First-principles data

DFT-PBEsol run on Ba9Te2Se (space group C2/m) finished: density = 4.095 g/cm³, mean distance to the nearest neighbour = 3.587 Å, lattice constant a = 7.884 Å, lattice constant b = 13.65 Å, lattice constant c = 12.12 Å, β of the conventional cell = 102.5 °
rVV10 run on NbSi2 (space group #63), ε_biax = -1.2% in the (001) plane finished: calculated band gap = 0.00 eV; vs experimental value: unstrained NbSi2 (phase not stated): band gap 0 eV (metallic, no gap)